With DFT-PBEsol, we obtain for the (100) facet of monoclinic ordered Zr$_{0.5}$Ti$_{0.5}$Ge$_{0.5}$Si$_{1.5}$ in C2, No. 5 (4.3 Å thin film) a surface energy of 1.59 J/m2.

Calculations on the (11$\bar{2}$0) facet of trigonal HfMoCN in P3m1, No. 156 (8.9 Å thin film) with PET-OMat-S (machine-learned potential) yield a surface energy of 2.45 J/m2.

With DFT-PBEsol, we obtain for the (110) facet of Heusler MnFe$_{2}$Si (7.7 Å thin film) (remark: doubtful: it includes the strain energy of another functional's geometry) a surface energy of 2.72 J/m2.

Calculations on the (100) surface of ZrTiGe2Si2 in C2 (4.4 Å film) with DFT-PBEsol yield a surface energy of 1.49 J/m2.

Calculations on the (001) facet of monoclinic ordered NiGe$_{0.5}$Si$_{0.5}$ in P2$_{1}$, No. 4 (13.8 Å thin film) with PET-OMat-S (machine-learned potential) yield a surface energy of 0.68 J/m2.

Calculations on the (0001) facet of hexagonal gadolinium chloride in P6$_{3}$/m, No. 176 (8.1 Å thin film) with PET-OMat-S (machine-learned potential) yield a surface energy of 0.00 J/m2.

With DFT-PBE, we obtain for the (111) facet of cubic Zr$_{3}$Al in Pm$\bar{3}$m, No. 221 (7.6 Å thin film) a surface energy of 1.73 J/m2.

With SevenNet-0 (machine-learned potential), we obtain for the (010) facet of orthorhombic V$_{3}$Mn in Cmmm, No. 65 (4.2 Å thin film) a surface energy of 3.20 J/m2.